Calculated properties

1. [Mn(C4H4O6)(H2O)4]⁺ cation in water, octahedral, quintet, ligand bound by 1 alcohol O and 1 carboxyl O, protonated at alcohol O and carboxyl O; ligand, in any protonation state: L-tartrate: B3LYP-D4/C-PCM with 12 explicit outer waters mean bond length from Mn to the ligand's alcohol O 1.845 Å, mean bond length from Mn to the ligand's carboxyl O 1.920 Å, mean bond length from Mn to water 2.145 Å, number of hydrogen bonds donated to the outer waters 8, number of hydrogen bonds accepted from the outer waters 4